DFT results

Q: What does PBE give for a N dopant on an O site (4-fold site) in m-HfO2 (6.25% N substitution)?
A: The theoretical widest gap near the Fermi level is 3.246 eV and the theoretical gap between filled and empty levels is 0.490 eV.
In experiments on undoped HfO2 (monoclinic, P21/c), the band gap is 5.7 eV.

Task: estimate the GLLB-SC result for an isolated sheet of Mo1 Te4 W1 (Cm, No. 8) (number of layers: 2).
Answer: mean electron effective mass 0.46 m_e